At the GGA-PBEsol level, gallium antimonide [I-4m2, tetragonal] shows an average DOS within approximately ±0.2 eV of the Fermi level of 0.377 states/eV per atom and an average electron speed at the Fermi level of 12.36 10⁵ m/s.
According to GGA-PBE, YIn2GaN4 [Pmm2, orthorhombic] (remark: doubtful) has an average DOS within approximately ±0.2 eV of the Fermi level of 0.059 states/eV per atom.
At the GGA-PBEsol level, HfCrTiN3 [P3m1, trigonal] (remark: not the ground state) shows an average DOS within approximately ±0.2 eV of the Fermi level of 0.369 states/eV per atom, a spin polarization ratio near the Fermi energy of -1.08 % and a maximum local spin moment of 1.945 μB.
According to GGA-PBEsol, NiCuAl4 [P4/mmm] has an average DOS within approximately ±0.2 eV of the Fermi level of 0.365 states/eV per atom.
At the GGA-PBE level, CoRu2 [P-3m1, trigonal] shows an average DOS within approximately ±0.2 eV of the Fermi level of 1.368 states/eV per atom, an average electron speed at the Fermi level of 3.920 10⁵ m/s, a spin polarization ratio near the Fermi energy of 1.58 % and a maximum local spin moment of 1.020 μB.
At the WC+SOC level, rock-salt lanthanum monotelluride [Fm-3m, cubic] shows an average DOS within approximately ±0.2 eV of the Fermi level of 0.692 states/eV per atom and an average electron speed at the Fermi level of 6.296 10⁵ m/s.
According to r2SCAN meta-GGA, TaW6 [C2/m] (-3.6% biaxial strain in the (001) plane, other dimensions held) (remark: doubtful: the k-mesh, or the interpolation on it, may be too coarse) has an average DOS within approximately ±0.2 eV of the Fermi level of 0.368 states/eV per atom.
At the revTPSS level, InAgTe2 [P-421m, tetragonal] ((100) biaxial strain, ε = +4.5%) (remark: doubtful) shows an average DOS within approximately ±0.2 eV of the Fermi level of 0.242 states/eV per atom.
According to revPBE, In3PSb2 [I4/mmm] (+1.6% uniaxial strain along [100]) has an average DOS within approximately ±0.2 eV of the Fermi level of 0.589 states/eV per atom.
At the GGA-PBE level, Au3Ag3Sn2 [Pmm2, orthorhombic] shows an average DOS within approximately ±0.2 eV of the Fermi level of 0.308 states/eV per atom.
At the DFT-LDA level, Ni4SiPd3 [Pm] (spins alternating (010) planes) shows an average DOS within approximately ±0.2 eV of the Fermi level of 1.295 states/eV per atom and a maximum local spin moment of 0.000 μB.
At the r²SCAN+rVV10 level, BiSbTe3 [Cm, monoclinic] (remark: doubtful) shows an average DOS within approximately ±0.2 eV of the Fermi level of 0.025 states/eV per atom.
According to GGA-PBE, BaSrZrNbO6 [P4mm, tetragonal] ((100) biaxial strain, ε = +2.4%) has an average DOS within approximately ±0.2 eV of the Fermi level of 0.250 states/eV per atom, an energy difference ΔE with respect to the unstrained lattice of 15.60 meV/atom and an average in-plane stress (tensile positive) of 7.233 GPa.
According to GGA-PBE, La3Ag3Si2Ge [P-6] (-1% biaxial strain in the (0001) plane) (remark: doubtful) has an average DOS within approximately ±0.2 eV of the Fermi level of 0.180 states/eV per atom.
According to GGA-PBE, WMo [Cmme] (-1.6% biaxial strain in the (001) plane) has an average DOS within approximately ±0.2 eV of the Fermi level of 0.547 states/eV per atom.
At the rev-vdW-DF2 level, TiReS4 [P-6m2, hexagonal] shows an average DOS within approximately ±0.2 eV of the Fermi level of 0.723 states/eV per atom.
According to GGA-PBEsol, L10 MnGa [P4/mmm, tetragonal] (at 3 GPa) has an average DOS within approximately ±0.2 eV of the Fermi level of 0.463 states/eV per atom, an average electron speed at the Fermi level of 5.227 10⁵ m/s, a spin polarization ratio near the Fermi energy of -26.34 % and a maximum local spin moment of 2.392 μB.
At the revPBE level, HfZrTiSe6 [P3m1, trigonal] (remark: doubtful) shows an average DOS within approximately ±0.2 eV of the Fermi level of 0.133 states/eV per atom.
According to DFT-LDA, Ti2ZrS3Se3 [P3m1, trigonal] (ε = +4.5% along [1-100], all other strain components zero) (remark: doubtful) has an average DOS within approximately ±0.2 eV of the Fermi level of 0.211 states/eV per atom.
According to GGA-PBE, Au4PbBi [F-43m, cubic] ((001)-plane biaxial strain: +1.6%, cell clamped out of plane) has an average DOS within approximately ±0.2 eV of the Fermi level of 0.372 states/eV per atom and an average in-plane stress (tensile positive) of 2.735 GPa.
At the RPBE level, HfMoN2 [P-6m2] shows an average DOS within approximately ±0.2 eV of the Fermi level of 0.632 states/eV per atom and an average electron speed at the Fermi level of 2.648 10⁵ m/s.
At the GGA-PBE level, TiTaNbC3 [I4mm, tetragonal] shows an average DOS within approximately ±0.2 eV of the Fermi level of 0.334 states/eV per atom.
At the AM05 level, Co2NiPt [I4/mmm, tetragonal] (at the lattice parameters of Co2NiCu) shows an average DOS within approximately ±0.2 eV of the Fermi level of 1.040 states/eV per atom, an average electron speed at the Fermi level of 3.243 10⁵ m/s, a spin polarization ratio near the Fermi energy of -53.93 % and a maximum local spin moment of 1.560 μB.
According to r2SCAN meta-GGA, HfTi2IrSi4 [Pm, monoclinic] ((001) biaxial strain, ε = +2.4%) has an average DOS within approximately ±0.2 eV of the Fermi level of 0.457 states/eV per atom, an energy difference ΔE with respect to the unstrained lattice of 12.35 meV/atom and an average in-plane stress (tensile positive) of 5.559 GPa.